Relaxed structures from a DFT study of interstitial Cu at the Ga core of the 30° Shockley partial in GaSb (F-43m)

They can include metastable forms and reference structures, such as a clean host or a free molecule. Learned potentials proposed many of the starting structures, and made any amorphous part.

The defect in the dipole's cell (CuGa288Sb288, net moment 1 μB), relaxed in r2SCAN:
577
Lattice="23.1983 -21.2788 1.0439 21.9976 21.2788 -0.9209 0 0 17.3492" pbc="T T T"
Sb 13.515 10.176 -0.389
Ga 16.04 11.05 -0.251
Ga 31.071 11.065 -0.31
Sb 18.606 6.634 -0.199
Sb 26.133 6.614 -0.166
Ga 21.118 7.506 -0.165
Ga 28.627 7.5 -0.224
Sb 21.086 10.162 -0.179
Sb 28.59 10.153 -0.228
Ga 23.592 11.042 -0.174
Sb 16.066 13.716 -0.221
Ga 26.09 14.586 -0.166
Ga 18.675 3.98 -0.127
Ga 26.222 3.958 -0.107
Sb 23.591 13.7 -0.135
Ga 18.589 14.59 -0.147
Sb 18.654 17.249 -0.057
Sb 26.117 17.243 -0.086
Ga 23.844 0.425 0.05
Ga 21.175 18.15 -0.029
Sb 14.018 -0.483 0.149
Ga 16.463 0.447 0.058
Ga 14.037 -3.146 0.304
Ga 29.086 -3.019 0.267
Sb 31.688 -7.502 0.431
Sb 34.206 -3.873 0.429
Ga 11.608 -6.828 0.502
Ga 34.204 -6.558 0.53
Sb 11.627 -4.215 0.509
Sb 9.076 -7.582 0.641
Ga 6.605 -3.13 0.771
Ga 36.746 -3.04 0.924
Sb 6.646 -0.452 0.932
Ga 4.21 0.481 1.045
Sb 44.585 -0.461 1.182
Ga 42.106 0.442 1.247
Sb 4.562 3.122 1.304
Sb 36.872 -0.383 1.407
Ga 7.118 3.99 1.373
Sb 7.176 6.651 1.477
Ga 37.301 4.042 1.616
Sb 37.341 6.683 1.661
Ga 9.714 7.5 1.69
Sb 12.359 3.043 1.83
Ga 32.346 7.574 1.812
Sb 32.337 10.211 1.835
Ga 12.254 11.097 1.75
Sb 34.803 3.213 1.851
Ga 14.867 3.972 1.947
Ga 29.98 3.955 1.945
Sb 14.811 6.631 1.86
Sb 29.885 6.618 1.93
Sb 17.31 10.173 1.931
Ga 27.34 11.034 1.949
Sb 10.364 -0.675 2.004
Sb 22.376 6.62 2.012
Ga 17.329 7.513 1.954
Ga 24.879 7.498 2.001
Sb 24.842 10.153 1.991
Ga 19.826 11.048 1.986
Sb 19.839 13.708 2.025
Sb 27.329 13.687 1.983
Ga 22.349 14.593 2.044
Sb 32.479 -0.454 2.092
Ga 27.677 0.409 2.101
Sb 19.946 3.089 2.065
Sb 27.483 3.073 2.061
Ga 22.451 3.965 2.073
Sb 22.399 17.251 2.133
Ga 24.905 18.15 2.11
Sb 25.161 -0.451 2.201
Ga 20.102 0.44 2.239
Ga 22.756 -17.267 2.348
Sb 17.613 -0.451 2.287
Ga 12.734 0.436 2.262
Sb 20.252 -18.171 2.385
Sb 22.827 -14.611 2.43
Ga 25.339 -13.723 2.44
Ga 22.833 -6.639 2.438
Sb 22.777 -3.985 2.368
Ga 17.756 -3.104 2.394
Ga 25.283 -3.102 2.366
Ga 17.838 -13.715 2.496
Sb 17.849 -11.063 2.522
Sb 25.367 -11.065 2.472
Ga 20.348 -10.178 2.473
Ga 27.883 -10.181 2.517
Sb 20.33 -7.524 2.455
Sb 27.882 -7.522 2.491
Ga 15.314 -6.662 2.536
Sb 15.274 -4.008 2.482
Sb 30.373 -3.968 2.466
Ga 30.397 -6.625 2.574
Ga 10.335 -3.264 2.615
Ga 32.89 -3.03 2.557
Sb 32.939 -11.098 2.683
Ga 12.847 -10.221 2.664
Sb 12.834 -7.579 2.695
Sb 35.472 -7.502 2.735
Ga 7.822 -6.714 2.826
Ga 34.754 0.686 2.836
Sb 7.839 -4.071 2.886
Ga 38.002 -6.65 2.977
Ga 8.107 0.453 2.992
Sb 38.056 -3.984 3.066
Ga 40.605 -3.131 3.163
Sb 3.045 -0.46 3.217
Ga 0.572 0.455 3.283
Sb 40.863 -0.474 3.396
Ga 38.387 0.399 3.517
Sb 8.429 3.068 3.528
Sb 38.519 3.086 3.741
Ga 10.997 3.883 3.921
Sb 10.993 6.573 3.892
Ga 36.104 7.552 3.852
Sb 13.515 10.176 3.947
Ga 33.593 4.16 4.023
Sb 33.583 6.771 3.985
Ga 13.514 7.497 4.002
Ga 31.086 11.061 4.025
Sb 31.184 3.081 4.149
Sb 18.599 6.627 4.139
Ga 28.636 7.509 4.102
Sb 28.596 10.163 4.106
Ga 16.037 11.059 4.086
Sb 16.056 13.727 4.117
Sb 16.152 3.086 4.159
Ga 18.668 3.97 4.212
Ga 26.217 3.961 4.215
Sb 26.142 6.619 4.167
Ga 21.112 7.504 4.172
Sb 21.086 10.162 4.156
Ga 23.594 11.045 4.163
Sb 23.602 13.704 4.199
Ga 18.581 14.594 4.196
Ga 26.105 14.593 4.169
Sb 26.154 17.253 4.247
Ga 31.292 0.4 4.299
Sb 23.721 3.084 4.252
Sb 18.636 17.253 4.292
Ga 21.155 18.149 4.314
Sb 21.403 -0.451 4.391
Sb 28.81 -0.454 4.375
Ga 16.294 0.442 4.425
Ga 23.895 0.432 4.358
Sb 23.992 -18.161 4.51
Ga 26.514 -17.26 4.524
Ga 21.514 -3.103 4.526
Sb 13.792 -0.478 4.543
Ga 19.007 -17.274 4.571
Sb 19.076 -14.617 4.647
Sb 26.59 -14.604 4.613
Ga 21.576 -13.725 4.607
Sb 21.596 -11.067 4.639
Ga 24.103 -10.182 4.636
Sb 24.09 -7.526 4.617
Ga 19.077 -6.646 4.625
Ga 26.602 -6.646 4.643
Sb 19.021 -3.993 4.56
Sb 26.552 -3.992 4.561
Ga 14.009 -3.127 4.645
Ga 29.064 -3.097 4.595
Ga 29.115 -13.723 4.678
Sb 29.154 -11.06 4.701
Ga 16.601 -10.185 4.702
Sb 16.582 -7.535 4.69
Sb 14.116 -11.091 4.797
Ga 31.681 -10.178 4.825
Sb 31.698 -7.503 4.768
Ga 11.545 -6.652 4.848
Sb 34.256 -3.899 4.779
Ga 34.222 -6.579 4.876
Sb 11.522 -3.982 4.861
Sb 9.068 -7.571 4.98
Ga 6.665 -3.144 5.102
Sb 6.911 -0.477 5.209
Ga 36.814 -3.096 5.254
Ga 4.41 0.453 5.335
Ga 34.891 0.696 5.322
Sb 44.501 -0.46 5.547
Ga 42.021 0.447 5.63
Sb 4.588 3.111 5.63
Sb 37.188 -0.477 5.716
Ga 7.132 3.981 5.691
Sb 7.187 6.645 5.801
Ga 37.337 4.062 5.932
Sb 37.359 6.698 6
Ga 9.72 7.497 6.021
Sb 34.865 3.215 6.113
Ga 12.256 11.088 6.091
Sb 12.32 3.024 6.187
Sb 14.799 6.614 6.202
Ga 32.345 7.575 6.186
Sb 32.334 10.212 6.187
Ga 14.848 3.948 6.291
Ga 29.933 3.978 6.303
Sb 22.377 6.621 6.346
Sb 29.874 6.635 6.272
Ga 17.32 7.503 6.29
Ga 24.879 7.498 6.333
Sb 17.307 10.165 6.264
Sb 24.84 10.152 6.327
Ga 19.825 11.042 6.321
Ga 27.338 11.03 6.286
Sb 27.323 13.681 6.327
Sb 32.718 -0.401 6.425
Sb 19.95 3.089 6.399
Sb 27.452 3.082 6.403
Ga 22.452 3.967 6.408
Sb 19.843 13.702 6.356
Ga 22.353 14.591 6.375
Ga 24.914 18.156 6.433
Ga 20.127 0.439 6.531
Ga 27.578 0.426 6.537
Sb 22.408 17.25 6.458
Sb 17.645 -0.457 6.556
Sb 25.097 -0.46 6.571
Sb 20.237 -18.168 6.727
Ga 22.746 -17.265 6.689
Sb 22.769 -3.99 6.711
Ga 17.757 -3.11 6.717
Ga 25.272 -3.11 6.709
Sb 22.821 -14.609 6.77
Ga 17.85 -13.706 6.831
Ga 25.333 -13.716 6.78
Sb 25.367 -11.059 6.809
Ga 20.35 -10.176 6.814
Sb 20.326 -7.524 6.799
Sb 27.886 -7.518 6.827
Ga 22.828 -6.643 6.78
Sb 15.276 -4.014 6.801
Sb 30.374 -3.961 6.805
Ga 12.569 0.42 6.763
Sb 17.852 -11.057 6.863
Ga 27.885 -10.178 6.858
Ga 15.319 -6.667 6.861
Ga 30.407 -6.625 6.907
Ga 32.894 -3.035 6.858
Sb 32.941 -11.103 7.02
Ga 12.845 -10.227 6.964
Sb 12.837 -7.586 6.959
Sb 35.475 -7.514 7.084
Ga 10.305 -3.259 7.14
Ga 7.816 -6.724 7.173
Ga 38.003 -6.659 7.333
Sb 7.815 -4.084 7.261
Sb 38.049 -3.996 7.443
Ga 40.59 -3.123 7.518
Sb 3.098 -0.452 7.477
Ga 7.935 0.479 7.497
Ga 0.62 0.456 7.562
Sb 10.288 -0.667 7.751
Sb 40.78 -0.46 7.801
Sb 8.389 3.09 7.884
Ga 38.299 0.472 7.958
Sb 38.508 3.133 8.094
Sb 10.982 6.578 8.234
Ga 36.101 7.564 8.189
Ga 10.975 3.894 8.271
Ga 33.628 4.024 8.324
Sb 33.613 6.676 8.314
Ga 13.51 7.492 8.341
Sb 13.518 10.167 8.284
Ga 28.621 7.502 8.449
Sb 28.588 10.154 8.446
Ga 16.043 11.046 8.424
Ga 31.072 11.063 8.365
Ga 31.383 0.47 8.547
Sb 16.172 3.084 8.495
Sb 31.168 3.116 8.484
Ga 18.676 3.98 8.547
Sb 18.606 6.634 8.475
Sb 26.127 6.619 8.508
Ga 21.117 7.507 8.509
Sb 21.085 10.163 8.495
Ga 23.592 11.043 8.501
Sb 16.071 13.71 8.455
Sb 23.59 13.7 8.539
Ga 18.593 14.588 8.528
Ga 26.09 14.586 8.508
Sb 23.707 3.08 8.594
Ga 26.201 3.965 8.567
Sb 18.659 17.247 8.62
Sb 26.117 17.243 8.588
Ga 21.179 18.149 8.646
Sb 21.336 -0.454 8.743
Sb 28.895 -0.449 8.689
Ga 16.465 0.447 8.732
Ga 23.825 0.427 8.719
Sb 24 -18.162 8.839
Ga 26.523 -17.263 8.849
Sb 14.02 -0.484 8.824
Ga 19.011 -17.269 8.92
Sb 26.595 -14.607 8.941
Ga 21.576 -13.723 8.949
Sb 19.003 -3.99 8.9
Sb 26.554 -3.987 8.899
Ga 21.498 -3.105 8.865
Ga 29.067 -3.097 8.937
Sb 19.075 -14.612 8.989
Ga 29.122 -13.736 9.009
Sb 21.6 -11.067 8.978
Sb 29.155 -11.069 9.036
Ga 16.589 -10.187 9.041
Ga 24.106 -10.18 8.976
Sb 16.565 -7.535 9.031
Sb 24.096 -7.525 8.954
Ga 19.06 -6.645 8.965
Ga 26.608 -6.643 8.98
Ga 14.037 -3.146 8.979
Sb 14.092 -11.066 9.136
Sb 31.69 -7.508 9.107
Sb 34.227 -3.892 9.111
Ga 31.679 -10.184 9.16
Ga 11.608 -6.829 9.176
Ga 34.211 -6.577 9.209
Sb 11.627 -4.215 9.183
Sb 9.076 -7.583 9.316
Ga 6.604 -3.129 9.446
Ga 36.771 -3.049 9.604
Sb 6.644 -0.452 9.606
Ga 4.206 0.481 9.72
Sb 44.596 -0.462 9.859
Ga 42.122 0.443 9.93
Sb 4.559 3.121 9.979
Ga 7.116 3.988 10.047
Sb 36.941 -0.404 10.08
Sb 7.175 6.649 10.152
Ga 37.311 4.051 10.302
Sb 37.349 6.69 10.338
Ga 9.713 7.497 10.365
Ga 12.257 11.082 10.423
Sb 12.359 3.042 10.505
Sb 34.827 3.223 10.512
Sb 14.811 6.63 10.536
Ga 32.353 7.562 10.487
Sb 32.337 10.203 10.508
Ga 14.867 3.971 10.622
Sb 29.879 6.634 10.61
Ga 17.33 7.512 10.629
Sb 17.311 10.171 10.608
Ga 27.339 11.034 10.625
Sb 10.364 -0.675 10.678
Sb 19.946 3.088 10.741
Sb 27.457 3.083 10.74
Ga 29.94 3.978 10.678
Sb 22.375 6.62 10.688
Ga 24.878 7.499 10.68
Sb 24.841 10.154 10.666
Ga 19.827 11.047 10.662
Sb 19.84 13.706 10.701
Sb 27.329 13.687 10.657
Ga 22.349 14.592 10.719
Sb 32.524 -0.446 10.767
Ga 27.605 0.427 10.843
Ga 22.45 3.966 10.754
Sb 22.4 17.25 10.81
Ga 24.905 18.15 10.785
Sb 25.117 -0.459 10.881
Ga 12.734 0.436 10.936
Ga 20.104 0.439 10.919
Ga 22.757 -17.267 11.025
Sb 22.77 -3.989 11.043
Ga 25.273 -3.109 11.048
Sb 17.614 -0.452 10.963
Sb 20.254 -18.17 11.063
Sb 22.828 -14.612 11.106
Ga 25.339 -13.725 11.116
Sb 25.366 -11.067 11.147
Ga 20.348 -10.178 11.148
Sb 20.327 -7.526 11.13
Ga 22.829 -6.643 11.113
Ga 17.756 -3.105 11.069
Ga 17.842 -13.71 11.172
Sb 17.85 -11.061 11.197
Ga 27.882 -10.186 11.193
Sb 27.876 -7.528 11.166
Ga 15.313 -6.664 11.212
Ga 30.393 -6.64 11.25
Sb 15.274 -4.009 11.157
Sb 30.35 -3.981 11.151
Ga 32.861 -3.062 11.203
Ga 12.845 -10.224 11.34
Ga 10.335 -3.264 11.289
Ga 34.812 0.703 11.303
Sb 32.939 -11.103 11.359
Sb 12.833 -7.581 11.37
Sb 35.48 -7.521 11.408
Ga 7.822 -6.712 11.5
Sb 7.838 -4.069 11.56
Ga 38.008 -6.663 11.654
Sb 38.063 -4.001 11.747
Ga 8.106 0.453 11.666
Ga 40.61 -3.135 11.839
Sb 3.046 -0.46 11.895
Ga 0.573 0.454 11.964
Sb 40.879 -0.479 12.077
Ga 38.409 0.383 12.19
Sb 8.428 3.068 12.202
Sb 38.524 3.075 12.417
Ga 36.101 7.551 12.526
Ga 10.996 3.882 12.596
Sb 10.992 6.572 12.567
Sb 13.515 10.174 12.625
Ga 33.61 4.148 12.678
Sb 33.584 6.762 12.664
Ga 13.514 7.495 12.678
Ga 31.087 11.061 12.696
Sb 16.152 3.087 12.835
Sb 31.187 3.091 12.832
Sb 18.599 6.626 12.815
Sb 26.142 6.619 12.845
Ga 21.112 7.503 12.849
Ga 28.635 7.512 12.791
Sb 21.086 10.161 12.833
Sb 28.596 10.165 12.783
Ga 23.594 11.044 12.839
Ga 16.037 11.056 12.764
Sb 16.057 13.723 12.797
Ga 26.105 14.592 12.844
Ga 31.238 0.409 12.902
Sb 23.722 3.083 12.933
Ga 18.669 3.97 12.89
Ga 26.218 3.962 12.917
Sb 23.602 13.703 12.875
Ga 18.581 14.59 12.872
Sb 26.154 17.253 12.922
Sb 18.636 17.249 12.97
Ga 21.154 18.147 12.991
Sb 21.404 -0.451 13.075
Sb 28.778 -0.456 13.066
Ga 16.295 0.442 13.101
Ga 23.897 0.432 13.06
Sb 23.992 -18.162 13.187
Ga 26.514 -17.261 13.2
Sb 19.021 -3.993 13.236
Sb 26.544 -3.995 13.241
Ga 21.515 -3.104 13.204
Sb 13.792 -0.477 13.218
Ga 19.006 -17.277 13.25
Sb 19.076 -14.619 13.322
Sb 26.59 -14.605 13.289
Ga 21.576 -13.726 13.283
Sb 21.595 -11.069 13.314
Ga 24.102 -10.184 13.312
Sb 24.088 -7.528 13.292
Ga 19.077 -6.646 13.301
Ga 26.598 -6.649 13.319
Ga 14.01 -3.126 13.319
Ga 29.053 -3.098 13.285
Ga 29.115 -13.725 13.354
Sb 29.153 -11.062 13.376
Ga 16.601 -10.185 13.377
Sb 16.583 -7.535 13.366
Sb 31.696 -7.505 13.444
Sb 34.251 -3.908 13.429
Sb 14.116 -11.092 13.473
Ga 31.68 -10.18 13.499
Ga 11.545 -6.651 13.522
Ga 34.224 -6.585 13.534
Sb 11.522 -3.981 13.535
Sb 9.068 -7.57 13.652
Ga 6.666 -3.144 13.777
Ga 34.813 0.623 13.811
Ga 36.81 -3.089 13.918
Sb 6.912 -0.477 13.885
Ga 4.412 0.453 14.012
Sb 44.502 -0.462 14.229
Ga 42.021 0.443 14.311
Sb 4.589 3.111 14.306
Sb 37.142 -0.465 14.363
Ga 7.133 3.981 14.366
Sb 7.187 6.645 14.477
Ga 37.308 4.029 14.601
Sb 37.347 6.674 14.671
Ga 9.72 7.499 14.696
Sb 34.835 3.151 14.781
Ga 12.254 11.095 14.765
Sb 12.319 3.024 14.861
Sb 14.798 6.615 14.879
Ga 32.341 7.585 14.853
Sb 17.306 10.165 14.941
Sb 32.335 10.219 14.858
Sb 32.637 -0.425 15.008
Ga 14.847 3.948 14.967
Ga 29.974 3.969 15.027
Sb 22.379 6.62 15.023
Sb 29.879 6.627 14.952
Ga 17.32 7.502 14.967
Ga 24.882 7.497 15.013
Sb 24.841 10.151 15.003
Ga 19.825 11.041 14.998
Ga 27.338 11.03 14.963
Sb 19.842 13.701 15.033
Sb 27.324 13.681 15.002
Sb 19.952 3.089 15.076
Sb 27.479 3.072 15.085
Ga 22.456 3.965 15.09
Ga 22.352 14.59 15.051
Sb 22.408 17.249 15.134
Ga 24.914 18.155 15.108
Sb 17.646 -0.456 15.233
Ga 20.128 0.439 15.213
Sb 25.132 -0.453 15.261
Ga 27.637 0.415 15.296
Sb 20.237 -18.17 15.404
Ga 22.746 -17.267 15.367
Sb 22.821 -14.611 15.446
Sb 22.774 -3.987 15.387
Ga 17.759 -3.108 15.393
Ga 25.279 -3.104 15.395
Ga 12.568 0.42 15.437
Ga 17.84 -13.718 15.503
Ga 25.332 -13.717 15.456
Sb 17.849 -11.065 15.537
Sb 25.366 -11.06 15.484
Ga 20.347 -10.18 15.488
Ga 27.883 -10.178 15.533
Sb 20.327 -7.525 15.474
Sb 27.885 -7.518 15.502
Ga 15.321 -6.665 15.536
Ga 22.83 -6.642 15.456
Sb 15.277 -4.012 15.476
Sb 30.366 -3.959 15.489
Ga 32.882 -3.032 15.49
Ga 12.847 -10.223 15.638
Sb 12.838 -7.582 15.633
Ga 30.402 -6.62 15.581
Sb 32.94 -11.101 15.694
Sb 35.468 -7.506 15.756
Ga 7.816 -6.725 15.847
Ga 10.305 -3.259 15.814
Sb 7.815 -4.085 15.935
Ga 37.996 -6.653 16.007
Sb 38.037 -3.988 16.116
Ga 40.58 -3.126 16.19
Sb 3.099 -0.453 16.154
Ga 0.622 0.455 16.239
Ga 7.936 0.479 16.173
Sb 10.288 -0.667 16.426
Sb 40.753 -0.462 16.471
Ga 38.26 0.466 16.618
Sb 8.39 3.091 16.559
Sb 38.496 3.125 16.763
Ga 10.975 3.895 16.946
Sb 10.982 6.58 16.908
Ga 36.114 7.577 16.857
Ga 33.576 4.079 16.987
Sb 33.621 6.719 16.986
Ga 13.508 7.498 17.016
Cu 31.578 0.466 17.205
Ga 34.164 0.896 17.171
Sb 31.196 2.983 17.151
Sb 16.171 3.084 17.17
Sb 23.72 3.08 17.27
Sb 21.349 -0.45 17.42
Sb 29.12 -0.371 17.368
Sb 24.003 -18.163 17.514
Ga 26.524 -17.263 17.525
Ga 21.504 -3.102 17.541
Ga 19.005 -17.273 17.593
Sb 26.596 -14.607 17.616
Ga 21.573 -13.724 17.623
Sb 24.104 -7.517 17.629
Ga 19.065 -6.641 17.64
Sb 19.008 -3.987 17.575
Sb 26.581 -3.967 17.574
Sb 19.07 -14.615 17.662
Ga 29.123 -13.734 17.684
Sb 21.601 -11.065 17.652
Sb 29.155 -11.067 17.711
Ga 16.596 -10.18 17.714
Ga 24.108 -10.175 17.65
Sb 16.57 -7.529 17.706
Ga 26.617 -6.626 17.655
Sb 14.099 -11.055 17.809
Ga 31.679 -10.179 17.834
